DFT results

Calculations on the (100) surface of ZrCuSiP (P4/nmm) (3.6 Å film) with PBE+rVV10L yield a mean density of states in a window of roughly ±0.2 eV centred on EF of 0.413 states/eV per atom.
Calculations on the (100) surface of PtPdSi (C2/m) (9.8 Å film) with r2SCAN meta-GGA yield a mean density of states in a window of roughly ±0.2 eV centred on EF of 0.308 states/eV per atom.
Calculations on a (001)-oriented surface of wilkmanite (Ni3Se4) (C2/m, #12) (10.5 Å thick film) with DFT (PBEsol) yield a mean density of states in a window of roughly ±0.2 eV centred on EF of 0.680 states/eV per atom.
With DFT-LDA, we obtain for the AlNiRuTi (110) surface (P4mm, #99) (6.4 Å thick film) a mean density of states in a window of roughly ±0.2 eV centred on EF of 0.490 states/eV per atom.